Computed values

amorphous SiO2 with a surface OH density of 4.1 nm⁻², band of the symmetric Si-O stretch of OH bonded to Si (one mode per cell) at the reacting site before the step O-H* + (O)2Hf(NEtMe)2* → (O)3Hf(NEtMe)* + HNEtMe (earlier: Hf(NEtMe)4 binds at O-H and loses NEtMe as HNEtMe, then the grafted group loses NEtMe as HNEtMe to another O-H), cell covering 1.5 square nanometres by rev-vdW-DF2 (remark: one small patch, and a learned potential made the glass) => mean bond length ⟨r⟩ of the stretching bonds 1.634 Å
hydroxylated monoclinic HfO2(-111), with 2.3 terminal OH and 2.3 bridging OH per nm², band of the O-H stretch of hydrogen-bonded OH bonded to two Hf (the highest in wavenumber of 3 such; one mode per cell) at the reacting site after the step O-H* + TaCl5 → O-TaCl4* + HCl, 1.3 nm² cell by rev-vdW-DF2 (remark: the product may have lower forms) => mean bond length ⟨r⟩ of the stretching bonds 0.991 Å